Computed values

crystal, symmetry, case, theory, nearest-neighbor Ni–P distance (4 P atoms) [Å], Ni–P stretching force constant for the 4 nearest P neighbors [eV/Å²]
zinc-blende InP, F-43m, "Ni on In's site, charge -1, 2 unpaired electrons", r2SCAN meta-GGA, 2.31, 4.2